DFT results

When the reaction O-H* + Ru(tmm)(CO)3 → O-Ru(CO)3(tmm·H)* (Ru(tmm)(CO)3 = tricarbonyl(trimethylenemethane)ruthenium) at a full inhibitor layer of 1,3-dimethylimidazol-2-ylidene (bound by IMe + H* → C5H9N2*; 0.7 per nm²) on methylated a-SiO2 representing SiOCH, with surface densities of 2.8 nm⁻² for Si-CH3 and 1.4 nm⁻² for OH (1.45 nm² cell, gas at 10 Pa) is calculated with transition-state theory on rev-vdW-DF2//r²SCAN+rVV10 (remark: not checked against measurements; from a constrained structure, not a true saddle; one patch of a glass that a learned potential made; the product can fall back, so it assumes a further step that takes 1 s; the slab may have a lower form; the true top may be higher; with estimated vibrations), the log10 of the net turnover frequency in s⁻¹ at 150 °C, neglecting competing reactions is -11.5, the log10 of the net turnover frequency in s⁻¹ at 250 °C, neglecting competing reactions is -12.0 and the log10 of the net turnover frequency in s⁻¹ at 350 °C, neglecting competing reactions is -12.3.